First-principles data

Task: estimate the r2SCAN result for a vacancy on the Si sublattice in sinoite (Si$_{2}$N$_{2}$O) (charge 0, atom: N with 2 N at 1.30 to 1.33 Å, part of the defect) (remark: the vacancy's electrons may be shared out unevenly).
Answer: ground-state q$_{Bader}$(N) 0.02 e and Bader charge difference Δq of N (defective minus pristine crystal) 2.33 e

Task: estimate the ωB97M-V//ωB97X-D3(BJ) result for gas-phase fragmentation of the WO$_{2}$Cl$_{2}$⁻ anion to WOCl$_{2}$⁻ and atomic oxygen (remark: not checked against measurements).
Answer: fragmentation energy at 0 K 7.14 eV

Task: estimate the optB88-vdW//rev-vdW-DF2 result for RuCl$_{2}$(a) → RuCl(a) + Cl(a) on the (110) face of CsCl-prototype RuSi terminated by both Ru and Si (remark: this method puts whole depositions too far uphill).
Answer: ΔE$_{r}$ (each adsorbed species calculated separately) 0.55 eV

Task: estimate the r2SCAN result for a Zn atom (bonded to 4 O; 3.40 Å from the defect) at interstitial H (charge -1; as H on metal; nearest metals Zn at 1.6 Å, Zn at 1.7 Å, In at 3.3 Å, Zn at 3.4 Å and Zn at 3.4 Å) in low-density amorphous InGaZnO$_{4}$ (5.24 g/cm³) (remark: such values missed their lab check; a learned potential made the glass; usually not the lowest form at this charge).
Answer: QCC C_Q for Zn-67 -16.4 MHz and quadrupolar asymmetry parameter η$_{Q}$ 0.83

Q: What does BEEF-vdW on rev-vdW-DF2 geometries give for an ordered monolayer of the thiol C18H38S (R-SH → RS* + ½ H2, R = octadecyl) on bare Rh(111) surface (4.02 molecules per square nanometre, with 1 in the computational cell) (remark: not checked against measurements)?
A: The reaction energy per molecule relative to the uncoated surface and gas-phase molecules (negative = favorable) is -2.67 eV and the work function of the bare surface is 5.35 eV.

Task: estimate the r2SCAN+rVV10 result for wurtzite-type GaN with yttrium substituted on 16.7% of the cation sites (0 GPa, Ga$_{40}$Y$_{8}$N$_{48}$ quasirandom supercell, single configuration) (remark: this method missed its lab check).
Answer: in-plane optical dielectric constant (perpendicular to c) 5.76 and ε$_{zz}$^∞ (z ∥ c) 5.86

Q: What does r2SCAN + Boltzmann transport with a constant mean free path give for tetragonal Y$_{3}$Ni$_{4}$B$_{4}$C$_{3}$ (#139) (relaxed using the r2SCAN functional) (remark: this method missed its lab check)?
A: The ordinary R$_{H}$ (B ∥ a, B → 0, 295 K) is -6.13 ×10⁻¹⁰ m³/C, the ordinary Hall coefficient R$_{0}$ in the low-field limit (T = 295 K, H ∥ c, negative for electrons) is -6.81 ×10⁻¹⁰ m³/C and the orientationally averaged weak-field ordinary Hall coefficient at 295 K is -6.35 ×10⁻¹⁰ m³/C.

Q: What does r2SCAN with HSE06 band edges give for In replacing Si in β-Si$_{3}$N$_{4}$ (#176) (Δμ$_{i}$ = 0 for all elements, relative to the elemental phases) (remark: not converged with the cell's size; not checked against measurements)?
A: The formation energy with the Fermi level at midgap is 4.00 eV and the lowest-formation-energy charge state at midgap is -1 e.

Task: estimate the HSE06 on r2SCAN+rVV10 geometries result for layered hexagonal (held flat) Al0.67Sc0.33N with Ga on 16.7% of the cation sites (clamped to the wurtzite phase's (0001) plane at +3% biaxial strain, one quasi-random Al24Sc16Ga8N48 cell) (remark: not checked against measurements).
Answer: valence band maximum relative to that of the wurtzite film, aligned at the anions 0.81 eV and lowest unoccupied level with respect to that of the wurtzite film, using the anions for alignment -0.26 eV

Q: What does transition-state theory on optB88-vdW//r2SCAN+rVV10 give for the reaction BuSH → C4H9S* + H* (by C-H scission; BuSH = butanethiol) on bare Ru(10-10) (0.92 nm² cell, gas at 10 Pa) (remark: r2SCAN+rVV10 missed its lab check on sticking probabilities; assumes that the H is carried off; its electronic state is in doubt; r2SCAN+rVV10's magnetism here may be an artefact; with estimated vibrations)?
A: The base-10 logarithm of the per-site net rate in s⁻¹ at 150 °C, assuming no competing reactions is 4.4, the base-10 logarithm of the per-site net rate in s⁻¹ at 250 °C, assuming no competing reactions is 4.4, the base-10 logarithm of the per-site net rate in s⁻¹ at 350 °C, assuming no competing reactions is 4.3 and the base-10 logarithm of the per-site net rate in s⁻¹ at 450 °C, assuming no competing reactions is 4.3.

Task: estimate the dielectric-dependent range-separated hybrid r2SCAN result for substitutional CH$_{3}$ on the S site in a freestanding 2H-MoS$_{2}$ monolayer (remark: the same atoms are lower as another defect; such values missed their lab check).
Answer: (+/0) level relative to the valence band maximum 1.43 eV, donor ionization energy (+/0) 1.33 eV, position of the +1/0 defect transition level relative to E$_{vac}$ -5.23 eV, acceptor ionization energy (0/-) 2.37 eV, (0/-) level's depth below the conduction band minimum 0.39 eV and position of the 0/-1 defect transition level relative to E$_{vac}$ -4.29 eV

Q: What does B2GP-PLYP-D3(BJ)//ωB97X-D3(BJ) give for the F⁻ + TeF$_{2}$⁺ ion-pair channel of gas-phase TeF$_{3}$ under electron impact (remark: not checked against measurements)?
A: The reaction threshold energy from thermochemistry at 0 K is 9.07 eV.

Task: estimate the RPBE//rev-vdW-DF2 result for the reaction Si3H8* → SiH3SiHSiH3* + H* on Si-terminated tetragonal MoSi2(112) precovered with 16.9 Si per nm² (1.24 nm² cell) (remark: not checked against measurements; the surface itself rearranges; the layer rearranges into a lower form than its reference; the layer has a lower arrangement that the search missed).
Answer: ΔE$_{r}$ (each adsorbed species calculated separately) -1.26 eV

Task: estimate the r2SCAN+rVV10 result for the reaction O-H* + SnCl4 → O-SnCl3* + HCl on amorphous HfO2 with 6.7 OH per nm² (1.19 nm² cell) (remark: this method missed its lab check on barriers; a lower path may exist; one patch of a glass that a learned potential made; the saddle may be that of another motion).
Answer: surface reaction barrier starting from the adsorbed state 1.50 eV and energy of the transition state with respect to the separated reactants -0.74 eV

Q: What does B2GP-PLYP-D3(BJ)//ωB97X-D3(BJ) give for the gas-phase dissociative electron attachment e⁻ + Ru(allyl)(CO)3 → Ru(CO)3⁻ + allyl (remark: not checked against measurements)?
A: The reaction threshold energy from thermochemistry at 0 K is 0.68 eV.

Q: What does r2SCAN-D4//ωB97X-D3(BJ) give for gaseous RuClBr⁺ (quartet, cation of: bromochlororuthenium)?
A: The ΔE$_{elec}$(sextet − quartet) is 0.00 eV.

Task: estimate the PBE0-D3(BJ) result for the gas-phase reaction BMe2(OtBu) → BMe2 + OtBu.
Answer: r(B-O), leaving ligand, reactant geometry 1.357 Å, Wiberg-Mayer bond order to the leaving group (total) 1.23, relaxed bond stiffness (inverse compliance) of the bond being cleaved 621 N/m, Q$_{Bader}$(L), L = leaving ligand, reactant geometry -0.78 e and electronic dissociation energy to frozen fragments 572 kJ mol⁻¹

Task: estimate the r2SCAN result for Cl at the coincidence interface of Cu(111) with Al-terminated wurtzite AlN(0001) (substituting on the most open Cu site, one solute atom per 0.72 nm², matched at 13:9 surface cells, rotated by 13.9°, AlN strained by -2.2% and -2.2%) (remark: not checked against measurements; an idealized interface, with no sites tried inside the AlN; the solute relaxes over 1 Å off that site).
Answer: solute segregation energy, referenced to a substitutional site in bulk Cu (negative values favour segregation) -1.35 eV

Q: What does scalar-relativistic LDA give for the Ne + Kr system (two neutral atoms in free space) (lowest-energy state found, zero impact parameter, as a function of c.m. collision energy) (remark: the same calculation in r2SCAN missed its lab check on noble gases' repulsion below 80 eV)?
A: The r$_{min}$ at 1 eV is 2.139 Å, the r$_{min}$ at 3 eV is 1.870 Å, the r$_{min}$ at 10 eV is 1.541 Å, the r$_{min}$ at 30 eV is 1.203 Å, the r$_{min}$ at 100 eV is 0.893 Å and the r$_{min}$ at 300 eV is 0.674 Å.

Task: estimate the transition-state theory on r2SCAN+rVV10 result for the reaction Hf(NMe2)4 → C8H23HfN4* + H* (by C-H scission; Hf(NMe2)4 = tetrakis(dimethylamido)hafnium) at a full inhibitor layer of 3-hexyne (bound by hexyne → C6H9* + ½ H2; 3.4 per nm²), less one molecule per cell, on clean W(110) surface (at a gas pressure of 10 Pa, in a 1.48 nm² simulation cell) (remark: not checked against measurements; assumes that the H is carried off; with estimated vibrations).
Answer: base-10 logarithm of the per-site net rate in s⁻¹ at 150 °C, assuming no competing reactions -3.3, base-10 logarithm of the per-site net rate in s⁻¹ at 250 °C, assuming no competing reactions -4.0 and base-10 logarithm of the per-site net rate in s⁻¹ at 350 °C, assuming no competing reactions -4.4

Q: What does ωB97X-D3(BJ) give for gaseous PH2⁺ (singlet, cation of: phosphorus dihydride)?
A: The harm. freq. (mode 1/3, ascending) is 1147 cm-1, the harm. freq. (mode 2/3, ascending) is 2441 cm-1 and the harm. freq. (mode 3/3, ascending) is 2452 cm-1.

Task: estimate the r2SCAN+rVV10 result for the etch step *Al + *NH2 + HCl(g) → *Al-Cl + NH3(g) (HCl turning NH2 into NH3) on AlN(0001), with NH2 on three in four of the top Al atoms and NH3 on the rest (1.00 nm² cell) (remark: not checked against measurements; other bonds change too; the polar slab has an unscreened field).
Answer: reaction energy ΔE$_{r}$ (free reactants → free products) 1.12 eV

Task: estimate the RPBE on r2SCAN+rVV10 geometries result for one In atom on free-standing monolayer 1H-MoS2 with a 21.8° tilt boundary of pentagons and heptagons, with Mo-Mo bonds (remark: not checked against measurements).
Answer: penetration barrier through the sheet from the landing site 3.60 eV

Q: What does HSE06 on r2SCAN geometries give for an O atom (bonded to 1 In and 2 Ga; to 2 In and 2 Ga without the defect; 2.61 Å from the defect) at an O vacancy holding two H (charge +2; as one H on metal and a hydroxyl; the missing O was bonded to 1 In and 3 Zn; nearest metals In at 2.0 Å, Zn at 2.1 Å, Zn at 2.3 Å, Zn at 2.8 Å and Zn at 3.1 Å) in amorphous In-Ga-Zn oxide (In:Ga:Zn = 3:1:1) (remark: such values missed their lab check; a learned potential made the glass)?
A: The ¹⁷O C_Q is 4.08 MHz.

Task: estimate the ωB97X-D3(BJ) result for the reactant complex of the gas-phase reaction Al(CH3CH(CH3)O)(CH3)2 + Si(OOH)(OSiH3)3 → Al(OOSi(OSiH3)3)(CH3CH(CH3)O)(CH3) + CH4 (singlet; second reactant: a molecular model of a hydroperoxide; surface modeled: silica).
Answer: scissile Al–C bond distance 1.96 Å, Mayer bond order (MBO) of the Al–C bond cleaved during the reaction 1.12, scissile H–O bond distance 0.97 Å, Mayer bond order (MBO) of the H–O bond cleaved during the reaction 0.94, Al-O bond distance (bond that forms during the reaction) 2.91 Å and Mayer bond order of the Al–O bond formed in the reaction 0.12

Q: What does r2SCAN give for the fcc Cu(111)/Cu(111) interface with 12 × 10¹⁴ S atoms/cm² between the two sides (aligned leads with parallel close-packed rows, layers given bottom to top) (remark: an idealized interface)?
A: The σ$_{Bader}$(S) is -9.3 e/nm².

Q: What does detailed balance with unit sticking on rev-vdW-DF2 give for SiHCl3 adsorbed on Si-terminated Mo3Si(110) (remark: this method missed its lab check on binding energies)?
A: The log10 of the desorption rate constant in s⁻¹ at 200 °C is 11.2, the log10 of the desorption rate constant in s⁻¹ at 300 °C is 12.0 and the log10 of the desorption rate constant in s⁻¹ at 400 °C is 12.4.

Q: What does HSE06 give for V_N near the SiO$_{2}$/GaN interface on the polar faces of GaN (GaN (0001) Ga-face against SiO$_{2}$, interface 1, 1.3 Å into GaN, site bonded to 4 Ga) (remark: one site in one model; the defect moves or rebonds away from this site; includes a wider rearrangement of the stack; this method missed its lab check; includes rebonding)?
A: The vertical charge transition level above the GaN VBM (charge 0 → +1) is 1.23 eV, the ionic relaxation energy in charge state +1 after a vertical transition from charge state 0 is 1.56 eV and the offset ΔQ of the potential energy minima in the configuration coordinate diagram, +1/0 is 13.8 amu^½ Å.

Q: What does PBEsol on r2SCAN geometries give for W_Ti in a-TiSi (site average) (remark: not checked against measurements; a learned potential made the glass)?
A: The energy of substitution with W and Ti chemical potentials taken from the bulk elements is 1.20 eV.

Task: estimate the detailed balance with unit sticking on RPBE//rev-vdW-DF2 result for atomic Br adsorbed on Si-terminated Mo5Si3(110) (remark: the same calculation in rev-vdW-DF2 missed its lab check on binding energies).
Answer: log10 of the desorption rate constant in s⁻¹ at 200 °C -16.2, log10 of the desorption rate constant in s⁻¹ at 300 °C -10.9 and log10 of the desorption rate constant in s⁻¹ at 400 °C -7.2

Task: estimate the PBEsol result for polar Pca2₁ ZrO$_{2}$ containing Sb on 18.8% of cation sites together with compensating O-site vacancies on 4.69% of O sites (0 GPa, Zr$_{26}$Sb$_{6}$O$_{61}$ quasirandom supercell, single configuration) (remark: not checked against measurements; uncertain, as one strain is very soft).
Answer: Hill bulk modulus, B$_{H}$ 158 GPa and arithmetic mean of the Voigt and Reuss shear moduli 76 GPa

Q: What does PBEsol ΔSCF on r2SCAN+rVV10 geometries give for a surface Ru atom (bonded to 6 Al and 4 Ru, and to 2 Br of the adsorbate; 0.3 Å above the adsorbate-free surface's top heavy atom) beside reacted SiBr4 (split into BrSi (on Ru), 2 × Br (on Al and Ru) and Br (on Ru)) on clean (110) surface of RuAl (at a coverage of 1.00/nm²) (remark: its lab check passed, but had no case like this; its calibration, in a metal, may not carry over; other products may be lower)?
A: The Ru 3d5/2 XPS peak position on a Fermi-referenced binding-energy scale calibrated with one measured line is 278.94 eV.